Simulation summary

AlN, V_N-Ge_Al, charge -1, spin 1/2, about Cs symmetry, nucleus: Al with 3 N at 1.92 to 1.96 Å, 2.77 Å from the atom with the most spin, mean of 2 alike by r²SCAN on HSE06 geometries (remark: this charge is never the stable one; the isotropic part lacks core polarization) -> isotropic component of the aluminum-27 hyperfine interaction 298 MHz, axial part b of the aluminum-27 hyperfine interaction (A∥ = A_iso + 2b) 18.5 MHz
HfO2 (Pca21), Al on Hf's site next to Al on Hf's site, charge -1, spin 1/2, about C1 symmetry, nucleus: Al with 5 O at 1.87 to 2.18 Å, part of the defect, 2.73 Å from the atom with the most spin by PBEsol on HSE06 geometries (remark: this charge is never the stable one; the electron may be partly the host's own; the isotropic part lacks core polarization) -> isotropic component of the aluminum-27 hyperfine interaction -4.17 MHz, axial part b of the aluminum-27 hyperfine interaction (A∥ = A_iso + 2b) 0.50 MHz
alpha-Al2O3, Ni_Al defect, charge -2, spin 1/2, about C1 symmetry, nucleus: Al with 6 O at 1.81 to 2.07 Å, 2.76 Å from the atom with the most spin by HSE (remark: the isotropic part lacks core polarization) -> isotropic component of the aluminum-27 hyperfine interaction -1.75 MHz, axial part b of the aluminum-27 hyperfine interaction (A∥ = A_iso + 2b) 0.94 MHz